Calculated properties

According to optB86b-vdW, a parallel bilayer of H-WTe2 on PtS2 in AbC CaC stacking (registry given bottom first, anions in caps, strained to a shared lattice constant a) (remark: not checked against measurements; sensitive to the choice of valence shells) has an energy relative to AbC AbA stacking of 81.79 meV per unit cell and an interlayer spacing d (between the facing atomic planes) of 3.845 Å.